DFT results

r2SCAN + Landauer transport predicts that the (21-34) TB in TaN (WC structure) (remark: this method missed its lab check on pure metals' clean boundaries; a lower structure may exist; sensitive to the cell, as the crystal has few channels) has a spin-up RA product of 332 fΩ m² and a specific resistance for spin-down electrons of 192 fΩ m². r2SCAN+rVV10 on rev-vdW-DF2 geometries gives an ordered monolayer of the amine C10H6F17N (R-NH2 → RNH2*, R = 1H,1H,2H,2H-perfluorodecyl) on pristine Ru(0001) (coverage 2.65 molecules nm⁻², 1 per surface cell) (remark: not checked against measurements) a monolayer formation energy per molecule from the uncoated substrate and the vapor (negative values favorable) of -2.21 eV and a φ (uncoated substrate) of 5.18 eV. rev-vdW-DF2 predicts that the transition state for diffusion of H into the TiN(100) surface (1.4 H atoms/nm², between its most stable site up to 2.15 Å deep and that 2.15 to 4.3 Å deep) has a maximum host-atom displacement of 0.22 Å and a host-lattice strain energy of 0.75 eV. finite-field PBEsol gives those unreacted O-H bonds that were held in place (3 per cell) around the step O-H* + Hf(NMe2)4 → O-Hf(NMe2)3* + HNMe2 on AlN(10-10) with all Al on-top sites singly occupied by OH and all N on-top sites by H (slab model with a cell area of 0.9 nm²) (remark: not checked against measurements; each bond is taken as a local mode) an integrated molar absorption coefficient summed over their IR stretching bands (before the step, field normal to the surface) of 31 km/mol. rev-vdW-DF2 predicts that the elementary step CH3CH2I* → C2H5* + I* over Mo(110) in the presence of 1.7 adsorbed PhEt molecules per nm² (1.75 nm² cell, PhEt: ethylbenzene) (remark: not checked against measurements; the search may have missed a lower arrangement of the layer) has an energy change of the surface reaction, each species adsorbed on its own of -2.05 eV. r2SCAN+rVV10 gives a 3-atom Mo cluster on Si(111), with one CH3 on each top Si atom (remark: this method missed its lab check; reactions weren't searched for, so a lower one may exist) an energy of the configuration with broken surface bonds relative to the lowest-energy intact one of -5.19 eV. rev-vdW-DF2 gives the reaction Ni(PF3)2* → Ni(PF3)* + PF3* on Ni/Si-terminated NiSi(010) (axes b < a < c) (remark: this method missed its lab check) an E_TS − E_IS, with the adsorbed reactant as initial state of 0.57 eV. r2SCAN+rVV10 predicts that the etch step F(g) → F (on its neighbour Ge), with the surface's Ge-Ge parted (the first reaction of F• near the Ge-Ge chain bond of (*Ge)(*GeF)2GeF) on (110) surface of germanium with one F atop every top-layer Ge atom (in-plane supercell area: 1.36 nm2) (remark: not checked against measurements) has a product energy with respect to the separated reactants of -3.03 eV. rev-vdW-DF2 gives SiI2CH2CHCH2 on the mixed cobalt/silicon-terminated CoSi2 (110) surface (remark: some starts fell apart, so it may be short-lived) a shortest interfacial C–Si bond, adsorbate C to surface Si of 1.93 Å, a shortest interfacial Si–Co bond, adsorbate Si to surface Co of 2.19 Å, a shortest silicon-silicon bond from adsorbate to surface of 2.89 Å, a shortest interfacial I–Co bond, adsorbate I to surface Co of 2.68 Å, a shortest interfacial I–Si bond, adsorbate I to surface Si of 3.02 Å and a longest C–C bond in the adsorbed species of 1.54 Å. B3LYP-D4/C-PCM predicts that the 2nd intermediate of Si-N scission in SiCN wet etching (etchant H3PO4, water solvent, cluster model SiF3-N(CH3)2) (3 further explicit waters, etchant at 1 mol/L, associative path; at this point: adduct) has a length of the Si–N bond to the leaving group of 1.962 Å. r²SCAN gives IrO2 (iridium oxide) (P42/mnm) (rutile-type structure, shear on (010) along [001], other stresses relaxed) (remark: run without spin, though a magnetic state lies lower at the highest stress; past the peak, where the crystal may have given way) a relative volume change at 42.9% shear strain of -4.2 %. scalar-relativistic LDA gives the Re–Os pair (neutral atoms, isolated) (lowest state found, E(AB) − E(A) − E(B)) (remark: not checked against measurements) an interaction energy at a separation of 0.45 Å of 7488.0 eV, an interaction energy at a separation of 0.5 Å of 5262.5 eV, an interaction energy at a separation of 0.6 Å of 2650.8 eV, an interaction energy at a separation of 0.7 Å of 1439.7 eV, an interaction energy at a separation of 0.8 Å of 815.7 eV and an interaction energy at a separation of 0.9 Å of 473.6 eV.